DFT results

| formula | symmetry | case | theory | remark | tangential stress [GPa] |
|---|---|---|---|---|---|
| tetragonal K₃TaNb₂O₉ | P4mm | +1.5% [110]/[001] shear strain | PBEsol | - | 1.244 |
| cubic double perovskite strontium nickel molybdate | - | +1.5% [001]/[110] shear strain | PBEsol | - | 1.168 |
| cubic RhCuAl₂ | Fm3̄m | +1.12% [001]/[110] shear strain | PBE | doubtful | 1.002 |
| HfTi3O8 | P-4m2 | +4.5% shear strain between [110] and [001] | GFN1-xTB (tight binding) | - | 2.211 |
| tetragonal PtCu₃As₂ | P4̄m2 | +1.5% [001]/[110] shear strain | LDA | doubtful | 0.139 |
| monoclinic SnWO₅ | Pm | +3% [001]/[010] shear strain | PET-OMAD-S+D3(BJ) (machine-learned potential) | - | 1.315 |
| monoclinic Ge₃Si₂C | Cm | +4.5% [001]/[010] shear strain | PET-OMAD-S (machine-learned potential) | - | 1.831 |
| orthorhombic CuGaAsBr | I2₁2₁2₁ | +1.12% [100]/[010] shear strain | PBE | doubtful | 0.373 |